ScCo4Al8 (Immm), Cd_Al (next to 5 Al, 4 Co and 1 Sc), 1 in 16 | HSE06 | density of electronic states g(E) within roughly 0.4 eV on either side of the Fermi level: 0.379 states/eV per atom
LaTiO3 (R-3c), N substituting for O, 1 in 18 | PBEsol | density of electronic states g(E) within roughly 0.4 eV on either side of the Fermi level: 0.424 states/eV per atom
Ti4ZnAl11 (P4mm), Ga substituting for Al (site 6 of 7), 9.09% Ga | optB88-vdW | density of electronic states g(E) within roughly 0.4 eV on either side of the Fermi level: 0.368 states/eV per atom
Ag8Sn3 (C2/m), Ga_Sn (next to 11 Ag and 1 Sn), 1 in 9 | PBEsol | density of electronic states g(E) within roughly 0.4 eV on either side of the Fermi level: 0.295 states/eV per atom
VNi12Sb3 (P4/mmm), Al_Ni (site 5 of 5), 4.17% Al | r2SCAN+rVV10 | density of electronic states g(E) within roughly 0.4 eV on either side of the Fermi level: 0.778 states/eV per atom
infinite-layer SrCuO2 | PBEsol+SOC | density of electronic states g(E) within roughly 0.4 eV on either side of the Fermi level: 0.219 states/eV per atom
Ba3Ni2O6 (I4/mmm) | BEEF-vdW | density of electronic states g(E) within roughly 0.4 eV on either side of the Fermi level: 0.593 states/eV per atom | near-E_F spin polarization: 11.13 % | maximum spin magnetic moment on a single atom: 0.675 Bohr magnetons
Ca2RhAgN (P4/mmm) | HSEsol | density of electronic states g(E) within roughly 0.4 eV on either side of the Fermi level: 0.308 states/eV per atom
PtPd4Ag4 (I4/mmm) | SCAN+rVV10 | density of electronic states g(E) within roughly 0.4 eV on either side of the Fermi level: 0.603 states/eV per atom
AuCu2In4 (P-1) | HSE06 | density of electronic states g(E) within roughly 0.4 eV on either side of the Fermi level: 0.306 states/eV per atom
CaTaAs2 (R-3m) | optB88-vdW | density of electronic states g(E) within roughly 0.4 eV on either side of the Fermi level: 0.463 states/eV per atom
Zr2S3 (C2/m) | r2SCAN+D3(BJ)-ATM | density of electronic states g(E) within roughly 0.4 eV on either side of the Fermi level: 0.408 states/eV per atom